DFT results

At the HSE06@PBE level, a (110) thin film of InAs (roughly 9 angstroms thick) shows a calculated band gap of 1.37 eV.

According to DFT-LDA, cubic KCl in Pm-3m has a calculated band gap of 5.10 eV. In experiments on KCl (rock salt, Fm-3m), the band gap is 8.7 eV (mostly low-temperature values).

At the DFT (PBEsol) level, Li2Pd3Pt9Cd2 in Fmm2 shows a calculated band gap of 0.00 eV.

At the DFT (PBE) level, the (010) facet of orthorhombic CoFeB in Ima2 (7.6 Å thick film) shows a calculated band gap of 0.00 eV.